DFT results

When monoclinic As2Ga2Sr [P2/m, monoclinic] is calculated with r2SCAN + SOC (remark: The undoped crystal's own electrons and holes change the coefficient by 10 μV/K or more up to 10¹⁹ per cm³ at 900 K, and the second set's often at heavier doping and lower temperature too. Those values hang on the gap, and on giving electrons and holes the same relaxation time. r2SCAN usually makes a gap too narrow. HSE06 gives these bands a gap of 0.83 eV), the Seebeck coefficient at zero doping and T = 300 K is -422 uV/K, the Seebeck coefficient at zero doping and T = 600 K is -222 uV/K and the Seebeck coefficient at zero doping and T = 900 K is -141 uV/K.
When triclinic CsGeS5Ta [P-1, triclinic] is calculated with HSE06 + SOC, the Seebeck coefficient at zero doping and T = 900 K is -659 uV/K.